Computed values

## CdI2-type SiS2 [P-3m1], pressure: 4 GPa
rev-vdW-DF2 results
hole conductivity effective mass (directional harmonic mean): 0.497 m₀

## KSnAs [P63mc], in the unit cell of KSnSb
DFT (PBEsol) results
remark: doubtful: the gap is so narrow that the bands may be inverted
hole conductivity effective mass (directional harmonic mean): 0.342 m₀

## BiVO4 [Cmcm]
r2SCAN meta-GGA results
hole conductivity effective mass (directional harmonic mean): 1.752 m₀
median photon energy hν for optical transitions: 6.306 eV

## Rb2LiRhF6 [Fm-3m]
DFT (PBEsol) results
remark: doubtful
hole conductivity effective mass (directional harmonic mean): 5.659 m₀

## C12H28NiP2Se4 [P21/c]
r²SCAN+rVV10 results
remark: doubtful
hole conductivity effective mass (directional harmonic mean): 8.851 m₀

## Mg2HgZnS4 [Cm]
r2SCAN meta-GGA results
hole conductivity effective mass (directional harmonic mean): 0.444 m₀

## Mg2Hg3Te5 [I-4m2], +1.6% biaxial strain in the (001) plane
DFT (PBEsol) results
remark: doubtful: the gap is so narrow that the bands may be inverted
hole conductivity effective mass (directional harmonic mean): 0.122 m₀

## InAl2P2As [P3m1], in the unit cell of GaAl2P2As
TPSS results
hole conductivity effective mass (directional harmonic mean): 0.299 m₀

## TlLi2BiCl6 [R-3], pressure: 0.5 GPa
GLLB-SC results
hole conductivity effective mass (directional harmonic mean): 0.893 m₀

## Ga2S2Te [I41md], uniaxial strain ε = +0.5% along [100]
DFT (PBEsol) results
remark: doubtful
hole conductivity effective mass (directional harmonic mean): 0.495 m₀

## La4PtO8 [Cmmm], at 3 GPa
HSE06 hybrid DFT results
remark: doubtful
hole conductivity effective mass (directional harmonic mean): 4.660 m₀

## defect chalcopyrite HgGa2Se4
DFT (PBEsol) results
hole conductivity effective mass (directional harmonic mean): 0.213 m₀